First-principles data

| compound | case | method | remark | result |
|---|---|---|---|---|
| Pca2₁ ZrO2 | (001)-oriented film, ε = 0% (biaxial), monodomain, x1 along the long cell axis, x3 along P referenced to fluorite | DFT (LDA) | not checked against measurements | piezoelectric coefficient e33 -1.78 C/m2; piezoelectric coefficient e31 -1.21 C/m2; piezoelectric coefficient e32 -1.72 C/m2; piezoelectric coefficient e15 -0.19 C/m2; piezoelectric coefficient e24 0.77 C/m2 |
| D019 Ni3Zr | r2SCAN-optimized geometry | DFT-HSE06 | - | specific Sharvin conductance, (0001) plane 0.450 ×10¹⁵ S/m²; specific Sharvin conductance, (10-10) plane 0.212 ×10¹⁵ S/m²; specific Sharvin conductance, (11-20) plane 0.213 ×10¹⁵ S/m²; specific Sharvin conductance, (10-11) plane 0.348 ×10¹⁵ S/m² |
| amorphous In-Zn oxide (In:Zn = 1:1) | metal with a share of the trapped electrons at interstitial H (charge -1; with two electrons trapped on metals) | r²SCAN ΔSCF | not checked against measurements; a learned potential made the glass; without the cell's charged background, about 0.2 eV higher per unit of positive charge; most sites may ionize in a larger cell; some sites aren't minima in HSE06; most sites include a lasting rearrangement of the glass; most sites are probably less stable than at charge +1 | ΔEB(In 3d) relative to the In average in the defect-free film (mean of 21 sites where the atom is In) -0.30 eV; lowest In 3d binding energy shift among 21 In sites with respect to the In average in the defect-free film -0.82 eV; In 3d binding energy minus its mean over In atoms in the defect-free film, highest of 21 sites where the atom in question is In 0.01 eV; site-averaged In 3d CLS in 3-fold oxygen coordination (6 sites, site BE minus mean In BE in the defect-free film) -0.23 eV; site-averaged In 3d CLS in 4-fold oxygen coordination (10 sites, site BE minus mean In BE in the defect-free film) -0.34 eV; site-averaged In 3d CLS in 5-fold oxygen coordination (5 sites, site BE minus mean In BE in the defect-free film) -0.30 eV |
| amorphous WO3, OH coverage 4.1 nm⁻² (native WOx model) | reaction O-H* + Ru(PhEt)(Et-chd) → O-Ru(PhEt)(Et-chd·H)* (Ru(PhEt)(Et-chd) = (1-ethyl-1,4-cyclohexadiene)(ethylbenzene)ruthenium), surface cell area 1.46 nm² | rev-vdW-DF2//r²SCAN+rVV10 | r2SCAN+rVV10 missed its lab check on barriers; a higher saddle may lie on the way; a lower path may exist; one patch of a glass that a learned potential made | transition-state energy relative to the separated reactants 0.30 eV |